First-principles data

DFT-PBEsol run on ScPt2Zn3 [Cmmm] finished: density of states N(E) averaged over approximately EF ± 0.4 eV = 0.503 states/eV per atom
PBEsol+U run on GdAg2Si2 [I4/mmm] finished: density of states N(E) averaged over approximately EF ± 0.4 eV = 0.238 states/eV per atom, maximum local spin moment = 6.911 Bohr magnetons
WC run on tetragonal MgYAu₂ [P4/mmm] finished: density of states N(E) averaged over approximately EF ± 0.4 eV = 0.520 states/eV per atom
DFT (LDA) run on trigonal WTa₃Se₄Te₄ [P3m1] finished: density of states N(E) averaged over approximately EF ± 0.4 eV = 0.643 states/eV per atom